PET-MAD-S 1.6 (machine-learned potential) predicts that InBSb2 (R3m) has a bulk modulus of 53 GPa.
PBE predicts that NaLaSn2O6 (P4/mmm) (12 GPa) has a bulk modulus of 201 GPa.